Simulation summary

## ZnCd3Se4 (P-43m)
PBE0 results
calculated E$_{gap}$: 2.1 eV

## PbSi$_3$Ge$_4$ (#215)
AM05 results
enthalpy of formation: 0.2 eV per atom

## Mn2HgS3 (Imm2), (100) surface, 6.1 Å film
revPBE results
remark: doubtful: it includes the strain energy of another functional's geometry
surface energy: 0.4 J m⁻²

## Lu4Se3S (Pm-3m)
PBEsol+D3(BJ) results
remark: doubtful: it includes the strain energy of another functional's geometry
enthalpy of formation: -1.7 eV per atom

## iron diiodide (#164), neutral interstitial H (H$_\text{i}$), 27-atom cell, Fe-rich
DFT-LDA results
remark: doubtful: it includes the strain energy of another functional's geometry
defect formation enthalpy ΔH$_f$: 0.3 eV

## lithium scandium oxide (#92), (001) slab, 8.2 Å film
MACE-MPA-0 (machine-learned potential) results
surface energy: 1.2 J m⁻²

## Sn$_3$SSe$_3$Te$_2$, As on the Se site (As$_\text{Se}$) (site 3 of 3) in a sheet, 16.7% As
r2SCAN meta-GGA results
remark: doubtful: the k-mesh, or the interpolation on it, may be too coarse
work function: 5.7 eV

## InGa$_3$AsPSb$_2$ (#8), (010) slab, 4.2 Å film
GGA-PBEsol results
mean NN distance: 2.436 angstrom
height difference between the highest and lowest nuclei in the film: 3.164 angstrom
minimum distance between any two atoms: 2.290 angstrom

## yttrium orthoniobate (#13), Zr on the Y site (Zr$_\text{Y}$), 1 in 4
r2SCAN meta-GGA results
remark: doubtful: differences from other cells or methods may come from unequal k-meshes, smearings or other settings
largest atomic spin magnetic moment: 0.397 Bohr magnetons

## Cs$_2$Se$_3$ (#36)
GGA-PBE results
remark: doubtful
mean high-frequency relative permittivity: 4.763
n$_∞$ (orientational average): 2.182

## MgHg$_2$S$_2$Se (#156), (11-20) slab, 4.2 Å film
GGA-PBEsol results
ionisation energy: 6.0 eV

## SiSn (#187), (0001) slab, 13.9 Å film, hydrogen-capped
HSE06@PBE results
calculated min. direct gap: 0.820 eV

## beta-zirconium nitride iodide, 2D form, 1 layer
optB88-vdW results
cleaving energy: 0.3 J m⁻²

## BaSrRuO$_4$ (#107), (100) slab, 9.7 Å film
GGA-PBEsol results
surface energy: 1.1 J m⁻²

## Na$_4$ZnCdS$_4$ (#23), (001) slab, 5.4 Å film
HSE06@PBE results
ionisation energy: 5.6 eV

## TaMoN$_2$ (#156), (11-20) slab, 6.1 Å film
GGA-PBE results
near-Fermi-level density of states (DOS, window half-width ≈ 0.2 eV): 0.373 states/eV per atom